{"compound": "m-HfO2", "system": "defect pair of lanthanum on the hafnium site and fluorine on the oxygen site (La_Hf–F_O), charge +1, spin 1/2, on the O site with 3 Hf at a mean 2.08 Å, about C1 symmetry, nucleus: La with 6 O at 2.28 to 2.43 Å and 1 F at 2.32 Å, part of the defect, 2.35 Å from the atom with the most spin", "method": "PBEsol on HSE06 geometries", "Voronoi spin population of the atom [electrons]": 0.029}
{"compound": "zinc-blende Si0.5Ge0.5", "system": "defect pair of the silicon vacancy and tin on the germanium site (V_Si–Sn_Ge), an ordered alloy, charge +1, spin 1/2, about Cs symmetry, nucleus: Si with 3 Ge at 2.39 to 2.44 Å and 1 Sn at 2.68 Å, 5.86 Å from the atom with the most spin", "method": "DD-PBE0 on HSE06 geometries", "remark": "sensitive to the k-mesh", "Voronoi spin population of the atom [electrons]": 0.063}